P occupying a Ni site at the coincidence-site-lattice Σ7 (321)[-111] symmetric tilt boundary in CsCl-type NiAl (substituting for Ni 1.3 Å from the boundary plane, one solute atom per 0.92 nm²) was studied in DFT (r2SCAN) (remark: not checked against measurements), where its impurity segregation energy with respect to a substitutional lattice site in bulk NiAl (negative if bound) equals -1.14 eV. Within DFT (r2SCAN), Cl substituting for Al at the coincidence interface of NiAl(110) with bcc Ta(110) (one solute atom per 0.70 nm², matched at 2:3 surface cells, rotated by 0°, Ta strained by 0.1% and 0.1%) (remark: not checked against measurements; an idealized interface, with no sites tried inside the Ta) is found to have a minimum segregation energy over all sites, relative to a substitutional site in bulk NiAl (negative if bound) of -1.75 eV.